{"formula": "(11-20)-oriented InAl3Sb4 surface", "sg": "R3m", "case": "d_slab = 11.1 Å", "xc": "N12", "ionisation energy [eV]": 4.45}
{"formula": "CaAg2Si2", "sg": "I4/mmm", "case": "neutral Ca monovacancy (V_Ca), 25-atom host supercell", "xc": "PBEsol", "density of electronic states g(E) within roughly 0.4 eV on either side of the Fermi level [states/eV per atom]": 0.364}
{"formula": "BaInVF6", "sg": "P3m1", "case": "neutral F monovacancy (v_F) (site 1 of 2), 27-site supercell, all Δμ = 0 relative to the elemental phases", "xc": "HSE06", "remark": "doubtful: it includes the strain energy of another functional's geometry", "E_form [eV]": 5.16}
{"formula": "MgSc6HfN8", "sg": "C2/m", "case": "neutral Li at an interstitial site (Li_i), 48-atom host supercell", "xc": "r²SCAN", "calculated largest gap near E_F [eV]": 0.599, "calculated electronic gap between occupied and empty levels [eV]": 0.000}
{"formula": "CoNi", "sg": "R-3m", "xc": "PBEsol+DMFT", "maximum long-time d-shell magnetic moment in the paramagnetic phase [μ_B]": 0.833, "largest instantaneous d-shell magnetic moment [μ_B]": 1.636}
{"formula": "(010)-oriented ScZr7 surface", "sg": "Immm", "case": "d_slab = 9.8 Å", "xc": "HSE06", "density of electronic states g(E) within roughly 0.2 eV on either side of the Fermi level [states/eV per atom]": 0.650}
{"formula": "MgZrAl", "case": "(10-10) film, about 14 Å thick (on the ordered crystal's own axes), with Si for the outermost Al", "xc": "PBEsol", "remark": "doubtful: the average over energy may be far from the value at the Fermi level itself, and can even change the other way", "density of electronic states g(E) within roughly 0.2 eV on either side of the Fermi level [states/eV per atom]": 0.648}
{"formula": "LiLuTe2", "sg": "R-3m", "xc": "PBEsol", "formation energy per atom [eV atom⁻¹]": -1.24}